DFT results

Within HSE06 with spin–orbit coupling, GaAs0.25Sb0.75/In0.5Al0.5As on InP(110) is found to have a CBM of the second layer relative to the first layer of -0.182 eV, a VBM of the first layer relative to the second layer of 0.933 eV, a calculated energy gap of the first layer of 0.669 eV and a calculated energy gap of the second layer of 1.420 eV.
rhombohedral InSe (0001) on orthorhombic Rb2S5 (001) was studied in r2SCAN+rVV10, where its separation work equals 0.22 J/m^2, its smallest cross-interface atomic separation equals 3.44 angstrom and its interfacial dipole equals 0.18 eV.
Within HSE06 with spin–orbit coupling, the AlAs1−xSbx (x = 0.125)/AlxGa1−xAs (x = 0.3125) heterojunction, coherently strained to (001)-oriented GaAs is found to have a CBM of the second layer relative to the first layer of 0.201 eV, a VBM of the first layer relative to the second layer of -0.107 eV, a calculated energy gap of the first layer of 1.624 eV and a calculated energy gap of the second layer of 1.718 eV.
Within r2SCAN with HSE06 band edges, Zr3Si2 on Si(111), with segregated Sn (remark: this method failed its lab check) is found to have a Φ_Bn of 0.41 eV and a Φ_Bp of 0.71 eV.